HSE06+D3(BJ) predicts that monoclinic Ta$_2$HfSnSe$_8$ [C2/m] (remark: doubtful: the cell and its end members may not have kept one structure) has an alloy formation enthalpy from the P2/m parent compounds TaSnSe$_4$ and TaHfSe$_4$ of 21.85 meV/atom.